Simulation summary

According to PET-OMat-S (machine-learned potential), a two-dimensional crystal of NiFePBr (in-plane uniaxial ε = -0.8%, ⊥ shortest lattice translation) has a lowest zone-center optical phonon frequency (negative if imaginary) of 76.64 1/cm. According to DFT (PBE), SiGe [R-3m] (uniaxial [11-20] strain of +3%, laterally clamped) has a lowest zone-center optical phonon frequency (negative if imaginary) of 83.84 1/cm. According to DFT (PBE), Sc3InN4 (scandium indium nitride) [Pm-3m] (biaxially strained by -1.6% in the (001) plane) has a lowest zone-center optical phonon frequency (negative if imaginary) of 149.3 1/cm. According to PET-MAD-S 1.6 (machine-learned potential), MoSiC2 [P3m1] has a lowest zone-center optical phonon frequency (negative if imaginary) of 163.1 1/cm.